{"compound": "ordered LaTe₀.₇₅S₀.₂₅", "space_group": "R3̄m", "method": "r2SCAN+rVV10", "principal plasma energy ratio ħω_p,mid/ħω_p,max": 1, "solar absorptance of a flat surface [%]": 51, "visible light transmission (VLT) at 10 nm film thickness [%]": 72, "plasmonic figure of merit −ε′/ε″ at 633 nm": 0.00, "reflectivity R(λ = 633 nm) [%]": 23, "polarization-dependent reflectance difference (633 nm) [points]": 0}
{"compound": "YPdZn", "space_group": "Pnma", "method": "r2SCAN", "principal plasma energy ratio ħω_p,mid/ħω_p,max": 0.81, "solar absorptance of a flat surface [%]": 38, "visible light transmission (VLT) at 10 nm film thickness [%]": 33, "plasmonic figure of merit −ε′/ε″ at 633 nm": 0.49, "reflectivity R(λ = 633 nm) [%]": 60, "polarization-dependent reflectance difference (633 nm) [points]": 8}